Computed values

Calculations on hexagonal BVC2 (P63mc, No. 186) with optB88-vdW (remark: doubtful: it includes the strain energy of another functional's geometry) yield a ΔE_f of 0.33 eV/atom.
Calculations on tetragonal HgCdSTe (P-4m2, No. 115) with MACE-MPA-0 (machine-learned potential) yield a ΔE_f of -0.33 eV/atom.
With LDA, we obtain for Hf2IrAgSn2 (R3m) a ΔE_f of -0.54 eV/atom.
With PBE+D4, we obtain for trigonal In2SeS (P-3m1, No. 164) a ΔE_f of -0.56 eV/atom.
Calculations on orthorhombic TiNbGe2 (Cmmm, No. 65) with LAK (remark: doubtful: it includes the strain energy of another functional's geometry) yield a ΔE_f of -0.27 eV/atom.
With GGA-PBEsol, we obtain for WMoGe2Si2 (P4/mmm) a ΔE_f of -0.31 eV/atom.
With PET-OMat-S (machine-learned potential), we obtain for rhombohedral AuCoSn2 (R3, No. 146) a ΔE_f of -0.09 eV/atom.
With GGA-PBEsol, we obtain for tetragonal NbZr2CGe2 (I-4m2, No. 119) a ΔE_f of 0.24 eV/atom.